Calculated properties

[PBE+D3(BJ)] Sb2SSeTe [R3m], +1.5% equibiaxial strain in (0001), other strain components zero (remark: doubtful): mean electronic relative permittivity = 30.44, long-wavelength refractive index (mean over directions) = 5.518
[DFT (PBEsol)] SrMg2N2 [P-3m1], -3.6% equibiaxial strain in (0001), other strain components zero: mean electronic relative permittivity = 6.094, long-wavelength refractive index (mean over directions) = 2.469